DFT results

clean (111) surface of rhodium, surface Rh atom (bonded to 9 Rh, and to Mo of the adsorbate; level with the adsorbate-free surface's top heavy atom) beside the adsorbed product of the step MoOCl4 → MoOCl3* + Cl*, adsorbed at a surface density of 1.01 × 10¹⁴ per cm² by PBEsol ΔSCF on r2SCAN+rVV10 geometries (remark: its lab check passed, but had no case like this; the product may have lower forms) -> Rh 3d5/2 binding energy (referenced to the Fermi level, calibrated to one measured line) 307.23 eV, ΔEB(Rh 3d5/2) relative to the substrate line 0.01 eV